crystal, space group, system, theory, remark, result
Ag2Au8Cr, "P-1, No. 2", "(0 0 1) facet, 15.1 Å thick layer", r2SCAN, not the ground state, magnetic moment 0.39 μB/atom
AgPdSc, "Cmcm, No. 63", -, PBEsol, without LO-TO splitting, ω_max(Γ) 247 cm-1